DFT results

rev-vdW-DF2 gives CdP2S6Sn [R-3] (R-3 atomic arrangement with 100% mixed pairs) a ΔE vs. R3 order of 1.388 meV per atom and a hole eff. mass (directional harmonic avg.) of 1.097 mₑ.